An O atom (of a hydroxyl; neighbours Ga at 1.88 Å (which has 4 O), In at 2.15 Å (5 O); H at 0.966 Å; 0.97 Å from the defect) at interstitial H (charge +1; as a hydroxyl; nearest metals Ga at 2.4 Å, In at 2.6 Å, Zn at 3.2 Å, Zn at 3.4 Å and Ga at 3.8 Å) in a-InGaZnO4 (low density, 5.24 g/cc) (convolved with a 1 eV broadening function, energies calibrated on the observed peak of ZnO) was studied in r2SCAN with half a core hole (remark: not checked against measurements; a learned potential made the glass; the structure isn't a minimum in HSE06), where its peak cross-section of the O K-edge absorption (1st of 4 peaks) equals 1.10 Mb, its peak cross-section of the O K-edge absorption (2nd of 4 peaks) equals 1.21 Mb, its peak cross-section of the O K-edge absorption (3rd of 4 peaks) equals 0.93 Mb and its peak cross-section of the O K-edge absorption (4th of 4 peaks) equals 0.67 Mb.

Within PBEsol, the band of the bend of OH bonded to Hf and Si (mixed with the Si-O stretch of O bonded to Hf and Si; 2 modes per cell) at the reacting site after the step O-HfCl3* + NH3 → O-HfCl2(NH2)* + HCl (earlier: HfCl4 binds at O-H and loses Cl as HCl) on hydroxylated (101) face of α-cristobalite SiO2 with 4.9 OH nm⁻² present as single silanols (slab model with a cell area of 1.6 nm²) (remark: such values missed their lab check in r2SCAN+rVV10; the product may have lower forms) is found to have a harmonic wavenumber (intensity-weighted mean) of 1007 cm-1.